Computed values

Calculations on the reaction CH3CH2OH* → CH2CH2OH* + H* on Ru(0001) precovered with 1.9 (EtCp) per nm² (1.59 nm² cell) with harmonic transition-state theory on optB88-vdW//rev-vdW-DF2 (remark: the same calculation in rev-vdW-DF2 missed its lab check on clean surfaces' barriers) yield a decadic logarithm of the forward rate coefficient in s⁻¹ at 200 °C of 2.9, a decadic logarithm of the forward rate coefficient in s⁻¹ at 300 °C of 4.5, a decadic logarithm of the forward rate coefficient in s⁻¹ at 400 °C of 5.7 and a log10 of the reverse rate constant in s⁻¹ at 300 °C, per site at unit coverages of 3.6. Calculations on CH$_{3}$O* → HCHO* + H* on Mo(321) with harmonic transition-state theory on RPBE//rev-vdW-DF2 yield a decadic logarithm of the forward rate coefficient in s⁻¹ at 200 °C of 5.4, a decadic logarithm of the forward rate coefficient in s⁻¹ at 300 °C of 6.6, a decadic logarithm of the forward rate coefficient in s⁻¹ at 400 °C of 7.5 and a log10 of the reverse rate constant in s⁻¹ at 300 °C, per site at unit coverages of 7.0. With harmonic transition-state theory on rev-vdW-DF2, we obtain for the reaction CNH2* → NH2* + C* on Rh(111) precovered with 4.0 C per nm² (1.01 nm² cell) (remark: this method missed its lab check on clean surfaces' barriers; the layer rearranges into a higher form than its reference, and a lower one may exist) a decadic logarithm of the forward rate coefficient in s⁻¹ at 200 °C of -8.3, a decadic logarithm of the forward rate coefficient in s⁻¹ at 300 °C of -4.7, a decadic logarithm of the forward rate coefficient in s⁻¹ at 400 °C of -2.2 and a log10 of the reverse rate constant in s⁻¹ at 300 °C, per site at unit coverages of 4.2.